DFT results

Compound & System & Method & Remark & Energy of reactive adsorption from the gas phase, negative for exothermic adsorption [eV] \\
\hline
Si2Cl6/β-Ga2O3(010) (clean surface) & coverage 0.73 per nm², reacted: split into Si2Cl4 (on O) and 2 × Cl (on Ga), 2 Si-Cl bonds opened & RPBE-D3//r2SCAN+rVV10 & not checked against measurements; the surface is metastable, as it has a lower form; other products may be lower & -4.54 \\
BH3 adsorbate on the (101) surface of α-cristobalite SiO2 bearing 2.4 Me3SiO– and 2.4 OH groups per nm² & coverage 0.61 per nm², reacted: BCH6 (with CH3 from the surface, on Si) & ωB97M-V//r2SCAN+rVV10 & not checked against measurements; one of several forms of this termination; counts from the monomer, though the vapour can be largely dimers; other products may be lower & -0.75 \\
ClF3 on Si(100)-(2×1) where every dimer carries one OH on one atom and one H on the other, the OH always on the same side of the row & coverage 0.85 per nm², reacted: split into Cl (on Si) and 3 × F (on Si), 3 Cl-F bonds opened & HSE06-D3//r2SCAN+rVV10 & not checked against measurements; other products may be lower & -10.94 \\
XeF2 adsorbed on Si0.5Ge0.5(100)-(2×1), with one Cl on each dimer atom & coverage 0.82 per nm², reacted: split into Xe (unbound), F (on Ge and Si) and F (on Si), 2 Xe-F bonds opened & rev-vdW-DF2//r2SCAN+rVV10 & not checked against measurements; one random arrangement of the alloy; other products may be lower & -4.77 \\
HfCl4/β-Si3N4(10-10) (clean surface) & coverage 0.76 per nm², reacted: split into HfCl2 (on N and Si) and 2 × Cl (on Si), 2 Hf-Cl bonds opened & RPBE-D3//r2SCAN+rVV10 & not checked against measurements; other products may be lower & -5.91 \\
Zr(NMe2)4 adsorbed on Ge(100)-(2×1), with one Cl on each dimer atom & coverage 0.78 per nm², reacted: ZrC8H24N4Cl (with Cl from the surface, on Ge) & r2SCAN+rVV10 & not checked against measurements; other products may be lower & -1.43 \\
XeF2 precursor or reactant on an unpassivated cubic TaN (100) surface, distorted & coverage 0.65 per nm², reacted: split into Xe (on Ta) and 2 × F (on Ta), 2 Xe-F bonds opened & r2SCAN+rVV10 & this method missed its lab check; the thin slab distorts; the surface is metastable, as it has a lower form & -9.03 \\
SiH2I2 adsorbed on fluorinated wurtzite ZnO(10-10), with 11.9 F per nm² & coverage 0.75 per nm², reacted: split into SiH2FI (with F from the surface, unbound) and I (on Zn), 1 I-Si bond opened & HSE06-D3//r2SCAN+rVV10 & not checked against measurements; the surface is metastable, as it has a lower form; other products may be lower & -2.06 \\